[LAK] CoP2O6 (space group No. 162) (remark: not the ground state): magnetization M = 0.33 μB per atom
[r2SCAN meta-GGA] LiMgFeO3 (space group Imm2), +1.5% uniaxial strain along [001], other dimensions held: magnetization M = 0.00 μB per atom
[BEEF-vdW] Co2Rh2NiAg (space group No. 38), lattice parameters set to Co2Cu2NiAg values: magnetization M = 0.93 μB per atom
[optB88-vdW] CsFe2Bi2 (space group No. 139): magnetization M = 0.89 μB per atom